Simulation summary

| Crystal | Symmetry | Theory | Result |
|---|---|---|---|
| ZrTiNi$_2$Ge$_2$ (zirconium titanium nickel germanide) | P$\bar{4}$m2 | the study of doping limits (r2SCAN, against HSE06's band edges) | depth of the n-type pinning level below the bottom of the conduction band -0.82 eV |
| cubic perovskite lanthanum aluminate | - | the study of doping limits (r2SCAN, against HSE06's band edges) | depth of the n-type pinning level below the bottom of the conduction band -0.16 eV; E$_{pin}$(p-type) − E$_{VBM}$ 0.96 eV |
| barium pentatitanate | P2$_1$/c | the study of doping limits (r2SCAN, against HSE06's band edges) | depth of the n-type pinning level below the bottom of the conduction band -0.02 eV; E$_{pin}$(p-type) − E$_{VBM}$ 2.11 eV |
| Cu$_2$CdSnTe$_3$S | Cm | the study of doping limits (r2SCAN+rVV10, against HSE06's band edges) | depth of the n-type pinning level below the bottom of the conduction band 0.28 eV; E$_{pin}$(p-type) − E$_{VBM}$ -0.04 eV |